Computed values

A chromium-for-hafnium substitution (CrHf) in HfO4Zr (Pc) (polar orthorhombic phase, Hf and Zr in alternate (001) planes, charge 0, spin 1, about C1 symmetry, nucleus: O with 1 Cr at 1.79 Å, 1 Hf at 2.32 Å and 1 Zr at 2.32 Å, 1.79 Å from the atom with the most spin) was studied in HSE06, where its principal ¹⁷O hyperfine value (smallest in size) equals 7.20 MHz, its principal ¹⁷O hyperfine value (middle in size) equals -10.4 MHz, its principal ¹⁷O hyperfine value (largest in size) equals 19.0 MHz and its core-polarization part of the isotropic ¹⁷O hyperfine coupling equals -4.93 MHz.

Within r²SCAN+rVV10, the band of the symmetric Hf-O stretch of O bonded to Hf and Zr (mixed with the Zr-O stretch of O bonded to Hf and Zr; antisymmetric Zr-O stretch of O bonded to Hf and three Zr; one mode per cell) at the reacting site after the step O-H* + O-HfCl3* → (O)2HfCl2* + HCl (earlier: HfCl4 binds at O-H and loses Cl as HCl) on hydroxylated monoclinic ZrO2(-111) (bridging OH density 4.5 nm⁻²) (cell area 1.3 nm²) (remark: the product may have lower forms) is found to have a mean length of the stretching bonds of 1.989 Å, a Cartesian force constant between the bond's two atoms (along the bond) of 12.0 eV/Å² and a share of the named motion in the band of 42 %.

a single Os adatom on Pd(111) was studied in transition-state theory on r²SCAN+rVV10 with PBEsol's prefactor (remark: this method missed its lab check on barriers; functionals disagree on its spin; the slab's magnetism may be an artefact), where its rate per path of hopping in the easiest direction (25 °C) equals 1.6e+10 s⁻¹ and its rate per path of hopping in the easiest direction (100 °C) equals 4.5e+10 s⁻¹.

An O atom (bonded to 4 Hf at 2.12 to 2.26 Å; 2.4 Å from the defect's centre; 6.5 Å into the amorphous HfO2 from the interface) at an O vacancy (charge 0; 4.2 Å into the amorphous HfO2 from the interface) in a stack of amorphous HfO2 on monolayer WSe2 was studied in HSE06 ΔSCF on HSE06+D3(BJ) geometries (remark: atoms' shifts narrowly missed their lab check; one small model of the interface), where its core-level O 1s binding-energy shift (relative to the same atom without the defect) equals 0.24 eV.

Within r2SCAN, Sn on Ga's site next to a vacancy of As in zinc-blende GaAs (F-43m) (in its lowest form at each charge) is found to have a relaxation volume (charge 0) of -7.9 Å³, a slope of the formation energy with tensile biaxial strain in the (001) plane (charge 0, minimum over orientations) of -19 meV/%, a slope of the formation energy with tensile biaxial strain in the (001) plane (charge 0, maximum over orientations) of 161 meV/%, a slope of the formation energy with tensile strain under uniaxial stress along [110] (charge 0, minimum over orientations) of -23 meV/% and a slope of the formation energy with tensile strain under uniaxial stress along [110] (charge 0, maximum over orientations) of 123 meV/%.

antipolar o-HfO2 (Pbca) with 6.25% of cation sites occupied by Al and 6.25% by Nb (epitaxial constraint: polar phase (001), biaxial strain 0%, orientation of lowest energy for this phase, 1 SQS, Hf28Al2Nb2O64) was studied in HSE06 on r²SCAN+rVV10 geometries (remark: not checked against measurements), where its energy relative to the polar Pca21 film equals 15.2 meV per formula unit.

Ga at the Σ7 (321)[-111] symmetric tilt grain boundary in bcc Mo (one impurity atom per 0.93 nm²) was studied in RPBE (remark: the same calculation in r2SCAN missed its lab check), where its segregation energy from a substitutional site in bulk Mo (negative if bound) (most stable site) equals -0.58 eV.

Interstitial H next to interstitial H in zinc-blende GaP (F-43m) (charge 0, D2d symmetry, local vibrational mode: the 3rd highest of 3, mainly a rattling of the whole H2 molecule) was studied in r2SCAN, where its isotope shift of the harmonic wavenumber (D in place of H at both of the defect's H) equals -181.2 cm-1 and its harmonic H/D wavenumber ratio (D in place of H at both of the defect's H) equals 1.377.

Silver diffusing by the vacancy mechanism in IrO2 (P42/mnm) (replacing iridium, with an iridium-site vacancy as its partner) was studied in PBEsol on r²SCAN geometries (remark: the same calculation in r2SCAN missed its lab check; a structure wasn't relaxed in its final electronic state), where its activation energy of diffusion at a fixed vacancy concentration equals 4.50 eV.

Within r²SCAN molecular dynamics, the recoil ejection of AlCl from the surface of pristine Al(100) after an uptake of 12.6 Cl atoms nm⁻² (kick along the outward normal to the group fragment of 1 Al and 1 Cl as a whole with ligands that it shared with its neighbours, which has 4 Al-Al and 1 Cl-Al bonds to the surface and whose Al lies 3.74 Å below the highest atom, 1.27 nm² cell at 0 K, one trajectory after a recoil of 5.922 eV) is found to have a force pulling the fragment of 1 Al and 1 Cl back (at 13.66 fs) of 2.43 eV/Å, a force pulling the fragment of 1 Al and 1 Cl back (at 27.33 fs) of 1.88 eV/Å, a force pulling the fragment of 1 Al and 1 Cl back (at 40.22 fs) of 1.20 eV/Å, a force pulling the fragment of 1 Al and 1 Cl back (at 59.1 fs) of 0.76 eV/Å, a force pulling the fragment of 1 Al and 1 Cl back (at 74.43 fs) of 0.54 eV/Å and a force pulling the fragment of 1 Al and 1 Cl back (at 94.52 fs) of 0.65 eV/Å.

Within RPBE+D4, Co at the coherent Cu(111)/bilayer h-BN interface (Γ = 1/0.66 atoms/nm², 1:1 interface supercell, twisted by 0°, BN lattice strained 0.7% and 0.7%) (remark: the same calculation in r2SCAN missed its lab check; an idealized interface, with no sites tried inside the BN; its dispersion energy is unsure; its electronic state is unsure) is found to have a Rice-Wang change in the work of separation per solute atom (negative if embrittling) (solute on the Cu fracture surface) of 0.02 eV.

one Mn adatom at the triangular-microfaceted B step of the Ir(111) surface was studied in transition-state theory on PBEsol with r²SCAN+rVV10's prefactor (remark: the same calculation in r2SCAN+rVV10 missed its lab check on barriers), where its rate per path of hopping on the terrace (25 °C) equals 9.1e+08 s⁻¹, its rate per path of hopping on the terrace (100 °C) equals 4.4e+09 s⁻¹, its rate per path of hopping on the terrace (250 °C) equals 2.7e+10 s⁻¹ and its rate per path of hopping on the terrace (400 °C) equals 7.3e+10 s⁻¹.

Platinum diffusing by the vacancy mechanism in CMo (P-6m2) (substitutional on the Mo site, paired with a Mo vacancy, chemical potentials limited by the elemental phases or spontaneous vacancy formation, competing compounds neglected) was studied in RPBE on r²SCAN geometries (remark: the same calculation in r2SCAN missed its lab check; diffusion in real samples may be far faster), where its activation energy of diffusion with equilibrium vacancies (Mo-rich) equals 8.11 eV and its activation energy of diffusion with equilibrium vacancies (C-rich) equals 7.74 eV.

Within HSE06 on r²SCAN geometries, GaSb (F-43m) with Zn on 6.25% of the Ga sites (1.1×10²¹ cm⁻³) (periodic array of neutral dopants, at the undoped r2SCAN+rVV10 lattice, no spin-orbit coupling) (remark: this method missed its lab check) is found to have a calculated change in the band gap (undoped host with as many holes in jellium) of -0.028 eV, a rise of the absorption edge (undoped host with as many holes in jellium) of 0.669 eV, an optical effective mass (undoped host with as many holes in jellium) of 0.349 m_e and a unscreened plasma energy (undoped host with as many holes in jellium) of 2.08 eV.

An In atom (bonded to 6 O; 2.89 Å from the defect) at interstitial H (charge +1; as a hydroxyl; nearest metals In at 2.8 Å, In at 2.9 Å, In at 2.9 Å, In at 3.0 Å and In at 3.0 Å) in In-Ga-Zn oxide (amorphous, 10:1:1 metal atomic ratio) was studied in HSE06 on r²SCAN geometries (remark: such values missed their lab check, which had only other elements; a learned potential made the glass; includes a lasting rearrangement of the glass), where its quadrupole coupling C_Q of ¹¹⁵In equals 138 MHz.

An O atom (bonded to 3 In and 1 Zn; 2.46 Å from the defect) at interstitial H (charge +1; as a hydroxyl; nearest metals Zn at 2.5 Å, In at 2.6 Å, Zn at 2.6 Å, Zn at 2.6 Å and In at 3.0 Å) in amorphous In-Zn oxide (In:Zn = 1:2) was studied in LAK on r²SCAN geometries (remark: such values missed their lab check; a learned potential made the glass; includes a lasting rearrangement of the glass), where its quadrupole coupling C_Q of ¹⁷O equals -2.85 MHz.